First-principles data

Task: estimate the PBE result for Hg replacing Al (HgAl) (site 1 of 2) in AlGa2Sb3 (P3m1) (1 in 6).
Answer: a-axis lattice constant 4.385 Å, c 21.81 Å, ⟨d_NN⟩ (dopant site, 4-fold coordination) 2.803 Å and change in average atomic volume 0.711 %